Task: estimate the BEEF-vdW on rescaled rev-vdW-DF2 geometries result for interstitial F in the subsurface of Al/Sc-terminated Al3Sc(111) (9 F adatoms per cell (10.3 nm⁻²), the most weakly bound one moved to its preferred site between 2.15 and 4.3 Å deep while the rest remain adsorbed) (remark: the same calculation in rev-vdW-DF2 missed its lab check on pure metals; reference state: metastable, as a structure with a displaced host atom lies lower).
Answer: ΔE relative to on-surface F 2.24 eV

Task: estimate the rev-vdW-DF2 result for an interstitial F impurity in the subsurface of Mo(321) (stepped) (3 F adatoms per cell (5.4 nm⁻²), the most weakly bound one moved to its preferred site between 2.15 and 4.3 Å deep while the rest remain adsorbed) (remark: this method missed its lab check on pure metals).
Answer: ΔE relative to on-surface F 5.85 eV

Q: What does BEEF-vdW on rescaled rev-vdW-DF2 geometries give for interstitial F in the subsurface of Al/Ni-terminated NiAl(110) (1.4 × 10¹⁴ F atoms/cm², most stable position down to a depth of 2.15 Å) (remark: the same calculation in rev-vdW-DF2 missed its lab check on pure metals; reference state: has an imaginary mode, so a lower structure may lie near)?
A: The ΔE relative to on-surface F is 3.40 eV.

Q: What does r2SCAN+rVV10 on rescaled rev-vdW-DF2 geometries give for interstitial F in the subsurface of Si-terminated C54-TiSi2(111) (axes a < b < c, the most weakly bound atom of an adsorbed layer of 4.4 F atoms/nm² (3 per cell), with the others left on the surface, most stable site up to 2.15 Å deep) (remark: the same calculation in rev-vdW-DF2 missed its lab check on pure metals; the clean surface is partly reconstructed; reference state: metastable, as a structure with another adatom moved lies lower)?
A: The ΔE relative to on-surface F is 2.86 eV.

Q: What does RPBE on rescaled rev-vdW-DF2 geometries give for subsurface interstitial F under the Si-terminated CoSi2(111) surface (the most weakly bound atom of an adsorbed layer of 10.1 F atoms/nm² (5 per cell), with the others left on the surface, most stable site 2.58 to 5.16 Å deep) (remark: the same calculation in rev-vdW-DF2 missed its lab check on pure metals; the thin clean slab is slightly more stable with its upper planes slid)?
A: The ΔE relative to on-surface F is 3.65 eV.